Relaxed structures from a DFT study of a free-standing 1.35 nm diameter [110] nanowire of CoSi (P213); 84 atoms per repeat

They can include metastable forms, forms that only their symmetry keeps from distorting, and reference structures, such as a clean host or a free molecule. Many lattices were held, and may come from another functional.

A wire (42 Co and 42 Si atoms), relaxed in PBEsol:
84
Lattice="6.1989 0 0 0 24 0 0 -12 20.7846" pbc="T F F"
Si 5.586 4.535 4.591
Co 4.669 6.625 4.603
Si 2.579 7.551 4.603
Co 1.446 3.561 4.668
Si 3.101 5.046 5.153
Si 6.193 8.179 5.249
Si 6.164 1.945 5.426
Co 0.955 6.079 5.383
Co 4.091 3.015 5.462
Co 4.041 9.011 5.543
Si 2.089 9.186 6.615
Co 3.103 0.919 6.714
Si 2.12 2.884 6.667
Si 5.239 6.013 6.709
Co 3.099 6.848 6.716
Co 6.149 9.919 6.723
Co 6.173 3.865 6.758
Si 4.665 2.282 7.51
Si 1.565 5.413 7.505
Si 1.544 11.539 7.524
Co 0.633 1.398 7.625
Co 3.762 4.45 7.589
Co 0.668 7.545 7.569
Si 4.642 8.466 7.569
Co 3.704 10.539 7.626
Si 2.561 1.198 8.842
Co 1.549 3.557 8.83
Si 5.614 10.71 8.812
Co 4.734 0.542 8.923
Si 5.607 4.464 8.918
Co 4.644 6.619 8.869
Si 2.52 7.529 8.894
Co 1.537 9.66 8.866
Si 6.182 2.019 9.714
Si 3.083 5.03 9.712
Si 6.181 8.096 9.693
Si 3.078 11.282 9.682
Co 3.971 2.922 9.753
Co 0.904 5.989 9.757
Co 3.973 9.101 9.764
Co 0.938 12.044 9.752
Co 0.875 0.07 9.881
Si 5.247 12.132 10.941
Co 3.034 0.754 11.007
Co 6.182 3.822 11.048
Co 3.096 6.915 11.042
Co 6.187 9.916 10.98
Si 5.18 -0.146 11.065
Si 2.11 2.869 11.069
Si 5.222 6.005 11.086
Si 2.13 9.101 11.086
Si 1.629 11.601 11.797
Si 4.625 2.372 11.884
Co 3.733 4.461 11.937
Si 1.548 5.424 11.882
Co 0.64 7.54 11.931
Si 4.638 8.523 11.899
Co 3.804 10.712 11.905
Co 0.687 1.341 11.991
Co 4.632 0.602 13.067
Si 2.551 1.304 13.239
Co 1.535 3.572 13.17
Co 4.647 6.634 13.221
Co 1.607 9.826 13.19
Si 5.593 4.443 13.281
Si 2.515 7.549 13.265
Si 5.641 10.612 13.269
Si 0.014 8.075 14.035
Si 6.12 1.908 14.105
Si 3.091 5.036 14.076
Co 0.912 5.975 14.084
Co 3.985 9.081 14.105
Co 3.966 2.88 14.172
Si 3.209 11.282 14.171
Co 6.188 3.816 15.321
Co 0.013 9.831 15.278
Si 2.069 3.008 15.449
Co 3.119 6.94 15.387
Si 2.103 9.067 15.441
Si 5.25 5.947 15.62
Co 3.662 4.459 16.139
Si 1.586 5.373 16.238
Co 0.671 7.458 16.166
Si 4.78 8.337 16.152

A wire (42 Co and 42 Si atoms), relaxed in r2SCAN:
84
Lattice="6.1989 0 0 0 24 0 0 -12 20.7846" pbc="T F F"
Si 5.582 4.537 4.595
Co 4.671 6.626 4.599
Si 2.583 7.545 4.608
Co 1.442 3.563 4.667
Si 3.106 5.047 5.148
Si 6.191 8.18 5.256
Si 6.155 1.947 5.428
Co 0.957 6.083 5.385
Co 4.09 3.017 5.471
Co 4.036 9.01 5.551
Si 2.084 9.19 6.611
Co 3.101 0.914 6.721
Si 2.12 2.886 6.664
Si 5.244 6.015 6.708
Co 3.107 6.846 6.715
Co 6.148 9.918 6.725
Co 6.176 3.867 6.755
Si 4.671 2.284 7.512
Si 1.569 5.416 7.51
Si 1.543 11.534 7.526
Co 0.636 1.404 7.627
Co 3.766 4.451 7.59
Co 0.671 7.545 7.572
Si 4.646 8.463 7.575
Co 3.705 10.535 7.631
Si 2.554 1.201 8.849
Co 1.548 3.558 8.829
Si 5.613 10.714 8.81
Co 4.728 0.551 8.924
Si 5.605 4.463 8.919
Co 4.644 6.616 8.869
Si 2.52 7.525 8.894
Co 1.537 9.66 8.866
Si 6.18 2.02 9.72
Si 3.084 5.032 9.713
Si 6.179 8.094 9.696
Si 3.076 11.278 9.683
Co 3.972 2.924 9.754
Co 0.904 5.988 9.757
Co 3.97 9.097 9.765
Co 0.94 12.042 9.752
Co 0.866 0.068 9.876
Si 5.251 12.128 10.93
Co 3.034 0.752 11.004
Co 6.183 3.825 11.048
Co 3.097 6.915 11.043
Co 6.188 9.913 10.977
Si 5.182 -0.145 11.067
Si 2.113 2.871 11.067
Si 5.224 6.007 11.085
Si 2.134 9.099 11.088
Si 1.635 11.586 11.782
Si 4.626 2.375 11.883
Co 3.731 4.463 11.935
Si 1.549 5.423 11.881
Co 0.64 7.54 11.933
Si 4.639 8.522 11.901
Co 3.809 10.72 11.901
Co 0.692 1.348 11.991
Co 4.63 0.606 13.063
Si 2.554 1.3 13.232
Co 1.532 3.572 13.171
Co 4.647 6.636 13.221
Co 1.601 9.833 13.19
Si 5.587 4.443 13.277
Si 2.514 7.551 13.262
Si 5.631 10.595 13.27
Si 0.014 8.075 14.037
Si 6.11 1.912 14.101
Si 3.09 5.037 14.077
Co 0.913 5.973 14.082
Co 3.984 9.078 14.106
Co 3.956 2.879 14.176
Si 3.216 11.286 14.173
Co 6.186 3.816 15.312
Co 0.012 9.826 15.283
Co 3.123 6.941 15.382
Si 2.1 9.066 15.429
Si 2.065 3.024 15.458
Si 5.257 5.948 15.622
Co 3.667 4.462 16.14
Si 4.787 8.325 16.148
Si 1.587 5.368 16.234
Co 0.677 7.451 16.164

A wire (42 Co and 42 Si atoms, net moment 21.9 μB), relaxed in r2SCAN:
84
Lattice="6.1989 0 0 0 24 0 0 -12 20.7846" pbc="T F F"
Co 1.454 3.598 4.531
Si 5.577 4.538 4.532
Co 4.681 6.654 4.574
Si 2.575 7.535 4.552
Si 3.107 5.086 5.094
Si 6.122 1.975 5.324
Si 0.002 8.193 5.28
Co 4.003 3.027 5.446
Co 0.937 6.086 5.406
Co 4.016 9.016 5.494
Si 2.085 2.871 6.612
Si 2.079 9.231 6.571
Co 3.093 0.844 6.692
Co 6.196 3.879 6.716
Si 5.248 6.008 6.708
Co 3.112 6.813 6.697
Co 6.155 9.926 6.724
Si 4.701 2.258 7.456
Si 1.569 5.405 7.52
Si 1.554 11.601 7.501
Co 0.662 1.389 7.605
Co 3.786 4.43 7.618
Co 0.707 7.554 7.575
Si 4.639 8.483 7.561
Co 3.713 10.555 7.611
Co 1.578 3.535 8.824
Si 5.62 10.776 8.787
Co 4.706 0.521 8.889
Si 2.535 1.18 8.877
Si 5.629 4.443 8.913
Co 4.643 6.622 8.856
Si 2.534 7.535 8.898
Co 1.547 9.679 8.864
Si 6.198 1.986 9.707
Si 3.087 5.031 9.719
Si 6.185 8.1 9.688
Si 3.108 11.321 9.668
Co 3.971 2.906 9.773
Co 0.894 5.986 9.761
Co 3.969 9.106 9.782
Co 0.947 12.071 9.793
Co 0.858 -0.033 9.894
Si 5.217 12.131 10.884
Co 3.045 0.727 11.043
Co 3.093 6.902 11.05
Co 6.186 9.922 10.962
Si 5.167 -0.153 11.093
Si 2.106 2.858 11.071
Co 6.167 3.795 11.069
Si 5.221 6.004 11.09
Si 2.135 9.111 11.092
Si 1.668 11.591 11.787
Si 4.629 2.345 11.9
Si 1.539 5.434 11.883
Co 0.647 7.552 11.938
Si 4.644 8.512 11.908
Co 3.836 10.701 11.913
Co 0.662 1.345 12.011
Co 3.731 4.433 11.957
Co 4.635 0.59 13.118
Co 1.527 3.589 13.172
Co 4.647 6.632 13.228
Co 1.603 9.847 13.195
Si 2.54 1.302 13.277
Si 5.576 4.448 13.299
Si 2.517 7.56 13.279
Si 5.629 10.586 13.292
Si 0.011 8.083 14.04
Si 3.078 5.053 14.085
Co 0.915 5.976 14.096
Co 3.992 9.079 14.124
Si 6.119 1.911 14.16
Co 3.926 2.909 14.198
Si 3.223 11.301 14.176
Co 6.156 3.839 15.336
Co 0.024 9.824 15.308
Co 3.127 6.909 15.407
Si 2.119 9.072 15.44
Si 2.022 3.002 15.513
Si 5.277 5.963 15.659
Co 3.708 4.422 16.188
Co 0.692 7.47 16.179
Si 4.786 8.324 16.168
Si 1.565 5.375 16.272
